## Nd1 O8 Rb1 W2 (20-1) (C2/c), O (out of 3 O) termination above 2 O (out of 3 O), W, O, RbNd, O, W, 3 O, 3 O and W, from the bulk band edges
DFT-HSE06 results
remark: 4f levels left out
EA: 2.36 eV

## H2 K1 O6 P2 V1 (Cmc21), Va(K)[0] defect, K-rich regime
r²SCAN+U results
ΔM_tot: -1 Bohr magnetons

## chalcopyrite ZnGeAs2 (I-42d), Ge and Zn on each other's sites, charge: 0
DFT-r2SCAN results
formation energy of a close antisite pair: 0.86 eV

## alpha-Co3Sn2 (100), Sn termination above Co
DFT-r2SCAN results
half the trace of the surface stress tensor (tensile positive): 2.3 N/m